Calculated properties

## CoNiSi2 (space group Pmm2, orthorhombic)
r²SCAN results
near-Fermi-level density of states (DOS, window half-width ≈ 0.2 eV): 0.244 states/eV per atom
avg. Fermi velocity v_F: 5.180 10⁵ m/s
near-E_F spin polarization: -30.20 %
highest spin magnetic moment among all atomic sites: 0.555 Bohr magnetons

## Al3B3N5P (space group Amm2)
PBEsol results
electron band mass: 0.43 m_e

## Fe2Ni (space group P-3m1, trigonal)
r²SCAN results
near-Fermi-level density of states (DOS, window half-width ≈ 0.2 eV): 0.910 states/eV per atom
avg. Fermi velocity v_F: 3.230 10⁵ m/s
near-E_F spin polarization: -71.04 %
highest spin magnetic moment among all atomic sites: 2.851 Bohr magnetons
ΔE (vs. I4/mmm phase): 73.92 meV atom⁻¹

## Mo2Te8VW (space group Pm, monoclinic), +1.2% (001) biaxial strain
PBE+D3(BJ) results
lattice parameter a: 6.393 angstrom
lattice constant b: 3.511 angstrom
cell length c: 12.98 angstrom
density ρ: 8.269 g/cm^3
average nearest-neighbor distance: 2.718 angstrom
d_min(Te–first shell): 2.658 angstrom

## ordered Mg0.5Zn0.5O (space group P3m1, trigonal), uniaxially strained by -0.8% along [0001]
rigid-ion Morse (force field) results
E_strain: 0.153 meV atom⁻¹
σ_uniaxial (tensile > 0): -0.516 GPa

## ordered Ga1.5Al1.5N2As (space group Pmm2, orthorhombic), uniaxially strained by -1% along [010]
r²SCAN results
calculated band-gap energy: 0.00 eV

## MnNi2O6Rb4 (space group C2/m, monoclinic)
PBE+U results
formation energy: -1.44 eV/atom

## La2O9Si3 (space group P63/m, hexagonal)
HSE06@PBE results
remark: doubtful
calculated direct band gap: 6.954 eV

## ordered Si0.5Ge0.5 (space group P-3m1, trigonal), under biaxial strain of +2.4% in the (11-20) plane, other dimensions fixed
PBE results
calculated band-gap energy: 0.00 eV
experiment: Si0.5Ge0.5 (alloy, amorphous): optical gap = 1.43 eV (film, hydrogenated a-Si,Ge:H, about 50 at.% Ge, magnetron sputtered, Tauc plot)

## N6Nb3Ta2V (space group P3m1, trigonal), P3m1-ordered, unlike-pair fraction 0%
BLYP results
remark: doubtful: it includes the strain energy of another functional's geometry
total energy with respect to the P3m1 configuration with 10% unlike-atom pairs: 1.551 meV atom⁻¹

## BaO4Se (space group F-43m, cubic)
PBEsol results
lattice parameter a: 7.564 angstrom
density ρ: 4.301 g/cm^3
average nearest-neighbor distance: 1.900 angstrom

## ScZnAlO4 (space group R3m), -2.4% biaxial strain in the (0001) plane
PBEsol results
remark: doubtful
orientationally averaged effective hole mass (harmonic average): 1.801 m_e